Task: estimate the EV93 result for the (010) face of magnesium cadmium sulfide (MgCdS<sub>2</sub>) [Pna2<sub>1</sub>] (12.2 Å thick film).
Answer: electron affinity 3.07 eV

Task: estimate the DFT-HSE06 result for the (110) surface of CuBi3O6 [P2/m] (9.5 Å film).
Answer: electron affinity 4.66 eV

Q: What does r2SCAN+D4 give for a free-standing 2D crystal of Ga5 In1 S2 Te4 [Cm] (3 monolayers) (remark: doubtful)?
A: The electron affinity is 4.06 eV.

Q: What does r2SCAN+rVV10 give for Ag2BeSe4Sn(100) surface [I-4, tetragonal] (5.9 Å film)?
A: The electron affinity is 5.32 eV.

Task: estimate the r2SCAN+D4 result for the (010) surface of MgZn4Se4Te [Imm2] (8.2 Å film).
Answer: electron affinity 3.57 eV

Task: estimate the DFT-PBEsol result for the (11-20) face of cesium strontium bromide (CsSrBr<sub>3</sub>) [R3c] (16.7 Å thick film).
Answer: electron affinity 2.46 eV

Task: estimate the DFT-HSE06 result for the (100) face of Cd1 Cl2 F2 Rb2 [I4/mmm] (11.4 Å thick film).
Answer: electron affinity 1.94 eV

Q: What does DFT-PBEsol give for the (11-20) surface of InGaP2 [P3m1] (8.0 Å film)?
A: The electron affinity is 3.82 eV.